Calculated properties

a Si dangling bond (backed by three O) with added OH near the interface of SiO2 on Si0.5Ge0.5(001) strained to Si, 3.2 Å into the amorphous SiO2 from interface 2 by HISS (remark: one site in one model; the site was built around H, so may be tight; a lower structure may be missing; not checked against measurements) -> binding energy (positive if bound) relative to a free OH radical (charge 0 before and after) 5.99 eV, binding energy (positive if bound) relative to a free OH radical (Fermi level at the VBM of Si0.5Ge0.5) 5.99 eV, binding energy (positive if bound) relative to a free OH radical (Fermi level at mid-gap of Si0.5Ge0.5) 5.99 eV, binding energy (positive if bound) relative to a free OH radical (Fermi level at the CBM of Si0.5Ge0.5) 5.99 eV
regular Si-Si bond with added OH near the interface of SiO2 on Si0.75Ge0.25(001) strained to Si, at a depth of 1.6 Å in the Si0.75Ge0.25 from interface 1 by HSE06 (remark: one site in one model; a lower structure may be missing; its depth differs with its charge; not checked against measurements) -> binding energy (positive if bound) relative to a free OH radical (charge 0 before and after) 2.21 eV
Si_2O≡Si• dangling bond with added OH, near the HfSiO4/Si(001) interface, interface 1 (HfSiO4 on the upper Si(001) face), 0.7 Å into the Si by HISS (remark: one site in one model; the site was built around H, so may be tight; a lower structure may be missing; not checked against measurements) -> binding energy (positive if bound) relative to a free OH radical (charge 0 before and after) 5.02 eV, binding energy (positive if bound) relative to a free OH radical (Fermi level at the VBM of Si) 4.53 eV, binding energy (positive if bound) relative to a free OH radical (Fermi level at mid-gap of Si) 5.02 eV, binding energy (positive if bound) relative to a free OH radical (Fermi level at the CBM of Si) 5.01 eV